First-principles data

1. orthorhombic KNa$_2$AgO$_2$ (space group #58), wavelength: 248, thickness: 2000, diameter: 50, bias: 3, gap: HSE06, bands: semilocal: HSE06, with r2SCAN's spin-orbit correction calculated energy gap of the photodiode's absorbing layer 3.15 eV
2. chalcopyrite CdSiSb$_2$: strained cells' levels (r2SCAN, without spin-orbit coupling) deformation potential constant E$_1$ for electrons 7.3 eV
3. tetragonal ordered Mg$_{0.25}$Cd$_{0.75}$Se (space group #121): Boltzmann equation in r2SCAN+rVV10 r2SCAN BTE coherent share of κ$_{lat}$ at room temperature 2.26 %, r2SCAN Boltzmann-transport lattice thermal conductivity anisotropy (highest/lowest direction) at room temperature 1.05, lowest principal lattice thermal conductivity at room temperature from the phonon Boltzmann equation with r2SCAN force constants 4.28 W/mK, r2SCAN BTE mode-averaged phonon linewidth normalized by frequency at room temperature 1.95 %, directionally averaged lattice thermal conductivity κ$_L$ at room temperature from the r2SCAN phonon BTE 4.42 W/mK
4. rhombohedral ZnGa$_4$As$_4$S (space group #160): DD-RSH-CAM with spin-orbit coupling calculated bandgap energy 1.6 eV